First-principles data

When Ta2Ca4O9 (#176) is calculated with r2SCAN, the mean Bader basin volume (Ca) is 12.2 Å³, the mean Bader basin volume (Ta) is 9.5 Å³ and the mean Bader basin volume (O) is 15.6 Å³.